First-principles data

compound & symmetry & case & functional & remark & result \\
\hline
(100) LaPdCuSn2 surface & P21/m & 9.1 Å film & HSE & - & work function 4.2 eV \\
CrRh2 & - & thin film exposing the (10-10) face, about 12 Å thick & r²SCAN & doubtful & work function 4.8 eV \\
La4Y2Sn3N2 & Imm2 & - & SevenNet-0 (machine-learned potential) & - & enthalpy of formation -1.0 eV/atom \\
tavorite LiFeSO4F & P-1 & neutral missing Li atom (v_{Li}), 32-atom cell & r²SCAN & - & average displacement of first-nearest-neighbor atoms away from the defect site 0.129 Å; greatest distance moved by any host atom 0.193 Å \\
(10-11) IrRh4 surface & R-3m & 9.3 Å film & r²SCAN & - & mean nearest-neighbour distance 2.616 Å; vertical distance between the film's topmost and bottommost nuclei 8.541 Å; min. internuclear distance 2.597 Å \\
(10-10) Ta2NbC3 surface & P-3m1 & 10.9 Å film & GGA-PBEsol & - & calculated band-gap energy 0.0 eV \\
(001) TiFeP surface & Pnma & 6.7 Å film & GGA-PBEsol & - & surface energy per unit area 3.0 J/m2 \\
L12 TiPd3 & Pm-3m & - & PBEsol+DMFT & - & largest lasting magnetic moment of any d shell in the paramagnetic regime 0.192 μB; max. d-shell μ_inst 1.601 μB; quasiparticle mass enhancement 1/Z 1.224 \\
PdNi3 & R-3m & (10-10) surface, 5.2 Å film & GGA-PBEsol & - & calculated band-gap energy 0.0 eV \\
Ca2Pt3NiSi4 & P-4m2 & neutral interstitial Si (Si_{i}), 30-atom cell, from the pure elements & HSE & doubtful: it includes the strain energy of another functional's geometry & formation energy 1.2 eV \\
(110) InGaNAs surface & Pmc21 & 9.9 Å film & GGA-PBEsol & - & calculated lowest direct bandgap 0.778 eV \\
Fr2BiF6 & - & thin film exposing the (10-11) face, about 8 Å thick (on the ordered crystal's own axes) & HSE & - & D(E) averaged from about 0.2 eV below to about 0.2 eV above EF 0.541 states/eV per atom \\